DFT results

InAl3Zn2O8 in R-3m by r2SCAN → softest optical mode frequency at q = 0 (negative if unstable) 140.6 cm⁻¹, relative permittivity ε_r (electronic contribution, averaged over directions) 3.486, n_∞ (orientational average) 1.867, birefringence n_∥ − n_⊥ relative to the optic axis 0.079
WV2 in C2/m by SevenNet-l3i5 (machine-learned potential) → softest optical mode frequency at q = 0 (negative if unstable) 94.62 cm⁻¹
LaLiSTe in R-3m, +0.75% biaxial strain in the (10-10) plane by HSE12s → softest optical mode frequency at q = 0 (negative if unstable) 53.44 cm⁻¹
SbNO in Cc, +1% biaxial strain in the (001) plane by BEEF-vdW → softest optical mode frequency at q = 0 (negative if unstable) 126.0 cm⁻¹
CsTaN2 in Fd-3m, on the lattice of CsVN2 by r2SCAN → softest optical mode frequency at q = 0 (negative if unstable) -332.9 cm⁻¹
γ-GaSe in R3m, +1.5% shear strain between [11-20] and [1-100] by LDA → softest optical mode frequency at q = 0 (negative if unstable) 56.17 cm⁻¹
KAsF6 (potassium hexafluoroarsenate) in R-3, +1.5% uniaxial strain along [0001] by r2SCAN → softest optical mode frequency at q = 0 (negative if unstable) 67.25 cm⁻¹, relative permittivity ε_r (electronic contribution, averaged over directions) 1.957, n_∞ (orientational average) 1.399, birefringence n_∥ − n_⊥ relative to the optic axis 0.010
MnAlSn in Pnma, -1.6% biaxial strain in the (001) plane by PBEsol → softest optical mode frequency at q = 0 (negative if unstable) 96.15 cm⁻¹
Mg2CdZn2Te5 in Imm2 by PBEsol → softest optical mode frequency at q = 0 (negative if unstable) 29.99 cm⁻¹, relative permittivity ε_r (electronic contribution, averaged over directions) 7.470, average lattice thermal conductivity at 300 K 5.031 W/mK, direction-averaged lattice contribution to the thermal conductivity at 300 K with every element isotopically pure 5.149 W/mK, n_∞ (orientational average) 2.733
epsilon-iron, -0.75% biaxial strain in the (11-20) plane by LDA → softest optical mode frequency at q = 0 (negative if unstable) 258.9 cm⁻¹
RhY2Si in Amm2 by rev-vdW-DF2 → softest optical mode frequency at q = 0 (negative if unstable) 97.84 cm⁻¹
Al3GaAs2Sb2 in P3m1 by LDA → softest optical mode frequency at q = 0 (negative if unstable) 43.75 cm⁻¹
AuTa in P4/nmm, -1.2% uniaxial strain along [100] by PBEsol → softest optical mode frequency at q = 0 (negative if unstable) 49.91 cm⁻¹
PbO2 (lead(IV) oxide) in I4/m, -4.5% uniaxial strain along [110] by CHGNet 0.3.0 (machine-learned potential) → softest optical mode frequency at q = 0 (negative if unstable) 52.36 cm⁻¹
AgPdO2 in Pmmm, -1% biaxial strain in the (001) plane by HSE06 → softest optical mode frequency at q = 0 (negative if unstable) 121.5 cm⁻¹
Na4KBr5 in R-3m, on the lattice of KNa4Cl5 by r2SCAN → softest optical mode frequency at q = 0 (negative if unstable) 55.71 cm⁻¹
CdMgO2 in Pmmn by PBEsol → softest optical mode frequency at q = 0 (negative if unstable) 93.37 cm⁻¹, relative permittivity ε_r (electronic contribution, averaged over directions) 4.825, n_∞ (orientational average) 2.197
Ga4AsPSb2 in I-4, +1.5% uniaxial strain along [100] by B3LYP → softest optical mode frequency at q = 0 (negative if unstable) 75.11 cm⁻¹
Ga3AlN2P2 in P3m1 by PBEsol (remark: doubtful: differences from other cells or methods may come from unequal k-meshes, smearings or other settings) → softest optical mode frequency at q = 0 (negative if unstable) 69.06 cm⁻¹
MgSe in Pmmn by PBEsol → softest optical mode frequency at q = 0 (negative if unstable) 35.49 cm⁻¹, average lattice thermal conductivity at 300 K 4.216 W/mK, direction-averaged lattice contribution to the thermal conductivity at 300 K with every element isotopically pure 4.337 W/mK
Al4Rh5W in P4/mmm by SevenNet-l3i5 (machine-learned potential) → softest optical mode frequency at q = 0 (negative if unstable) 56.22 cm⁻¹
CrCoN2 in P63mc by HSE06 (remark: doubtful: a missing or small moment may come from starting with too little spin, or none) → softest optical mode frequency at q = 0 (negative if unstable) 86.38 cm⁻¹
Bi2STeCl2 in P3m1, +1% uniaxial strain along [0001] by rVV10 → softest optical mode frequency at q = 0 (negative if unstable) 21.20 cm⁻¹
NiPtIrTa in Pmmm by MACE-MPA-0 (machine-learned potential) → softest optical mode frequency at q = 0 (negative if unstable) 104.3 cm⁻¹
Y2CN2O2 in P-3m1, -3% biaxial strain in the (0001) plane by r2SCAN → softest optical mode frequency at q = 0 (negative if unstable) 117.2 cm⁻¹, average lattice thermal conductivity at 300 K 12.91 W/mK, lattice contribution to the thermal conductivity normal to the c axis at 300 K 15.20 W/mK, lattice contribution to the c-axis thermal conductivity at 300 K 8.336 W/mK, direction-averaged lattice contribution to the thermal conductivity at 300 K with every element isotopically pure 12.91 W/mK
Mo3Nb2Ti in Cmmm by PBEsol → softest optical mode frequency at q = 0 (negative if unstable) 133.1 cm⁻¹
Ga2Ag2SSe3 in C2 by SevenNet-0 (machine-learned potential) → softest optical mode frequency at q = 0 (negative if unstable) 32.25 cm⁻¹
Al4NiPt2Ru in Cmmm by PET-OMat-S (machine-learned potential) → softest optical mode frequency at q = 0 (negative if unstable) 74.12 cm⁻¹
BiScCd2O6 in R3 by r2SCAN → softest optical mode frequency at q = 0 (negative if unstable) 93.32 cm⁻¹
CoHfSrAs2 in I-4m2 by HSE06 → softest optical mode frequency at q = 0 (negative if unstable) -554.1 cm⁻¹
RuWV4 in Cmmm by PET-OMat-S (machine-learned potential) → softest optical mode frequency at q = 0 (negative if unstable) 167.8 cm⁻¹
BaClBr in Pnma by r2SCAN → softest optical mode frequency at q = 0 (negative if unstable) 18.37 cm⁻¹, relative permittivity ε_r (electronic contribution, averaged over directions) 3.090, n_∞ (orientational average) 1.758